Computed values

Q: What does r2SCAN give for the 12 O atoms (those within 4 Å of the defect) at an O vacancy holding one H (charge +1; as H on metal; the missing O was bonded to 3 In; nearest metals In at 2.0 Å, In at 2.2 Å, In at 2.3 Å, Ga at 3.2 Å and Zn at 3.6 Å) in low-density amorphous InGaZnO4 (4.75 g/cm³) (remark: not checked against measurements; a learned potential made the glass; without the cell's charged background, about 0.2 eV higher per unit of positive charge)?
A: The average O 1s XPS binding-energy shift (initial-state approximation, referenced to the same atoms without the defect) is 0.21 eV.